{"formula": "Pd3La3Te4", "sg": "I-43d", "xc": "r²SCAN+rVV10", "mean net atomic charge of La from Bader analysis [e]": 1.60, "mean net atomic charge of Pd from Bader analysis [e]": -0.64, "mean net atomic charge of Te from Bader analysis [e]": -0.72}
{"formula": "Bi2In8Zn", "sg": "Immm", "xc": "r2SCAN", "mean net atomic charge of Zn from Bader analysis [e]": -0.08, "mean net atomic charge of In from Bader analysis [e]": 0.10, "mean net atomic charge of Bi from Bader analysis [e]": -0.36}
{"formula": "C8H12N6NiO2S2", "sg": "P21/c", "xc": "r²SCAN+rVV10", "mean net atomic charge of Ni from Bader analysis [e]": 1.40, "mean net atomic charge of C from Bader analysis [e]": 0.78, "mean net atomic charge of O from Bader analysis [e]": -1.31, "mean net atomic charge of N from Bader analysis [e]": -1.43, "mean net atomic charge of H from Bader analysis [e]": 0.09, "mean net atomic charge of S from Bader analysis [e]": 1.27}
{"formula": "Zr8N7", "sg": "C2/m", "xc": "r2SCAN", "mean net atomic charge of Zr from Bader analysis [e]": 1.74, "mean net atomic charge of N from Bader analysis [e]": -1.98}
{"formula": "Yb2Se3O12", "sg": "P21/c", "xc": "r2SCAN", "mean net atomic charge of Yb from Bader analysis [e]": 2.31, "mean net atomic charge of Se from Bader analysis [e]": 3.09, "mean net atomic charge of O from Bader analysis [e]": -1.16}
{"formula": "Ba2PtAg2", "sg": "C2/m", "xc": "r2SCAN", "mean net atomic charge of Ba from Bader analysis [e]": 1.25, "mean net atomic charge of Pt from Bader analysis [e]": -1.23, "mean net atomic charge of Ag from Bader analysis [e]": -0.64}
{"formula": "GaVMn2", "sg": "Fm-3m", "xc": "r2SCAN", "mean net atomic charge of Mn from Bader analysis [e]": 0.01, "mean net atomic charge of V from Bader analysis [e]": 0.57, "mean net atomic charge of Ga from Bader analysis [e]": -0.59}
{"formula": "Sn2Cs3I4Cl3", "sg": "Imm2", "xc": "r²SCAN+rVV10", "mean net atomic charge of Cs from Bader analysis [e]": 0.85, "mean net atomic charge of Sn from Bader analysis [e]": 1.15, "mean net atomic charge of I from Bader analysis [e]": -0.65, "mean net atomic charge of Cl from Bader analysis [e]": -0.75}
{"formula": "Hg2K2CsBr7", "sg": "I4/mmm", "xc": "r²SCAN+rVV10", "mean net atomic charge of Cs from Bader analysis [e]": 0.87, "mean net atomic charge of K from Bader analysis [e]": 0.88, "mean net atomic charge of Hg from Bader analysis [e]": 0.76, "mean net atomic charge of Br from Bader analysis [e]": -0.59}
{"formula": "InPd4Fe", "sg": "C2/m", "xc": "r2SCAN", "mean net atomic charge of Fe from Bader analysis [e]": 0.73, "mean net atomic charge of Pd from Bader analysis [e]": -0.37, "mean net atomic charge of In from Bader analysis [e]": 0.75}
{"formula": "La4MgRu2", "sg": "P1", "xc": "r2SCAN", "mean net atomic charge of La from Bader analysis [e]": 0.84, "mean net atomic charge of Mg from Bader analysis [e]": 0.22, "mean net atomic charge of Ru from Bader analysis [e]": -1.79}
{"formula": "Ag2HgSnSe2S2", "sg": "Fmm2", "xc": "r²SCAN+rVV10", "mean net atomic charge of Ag from Bader analysis [e]": 0.38, "mean net atomic charge of Hg from Bader analysis [e]": 0.51, "mean net atomic charge of Sn from Bader analysis [e]": 1.42, "mean net atomic charge of Se from Bader analysis [e]": -0.59, "mean net atomic charge of S from Bader analysis [e]": -0.76}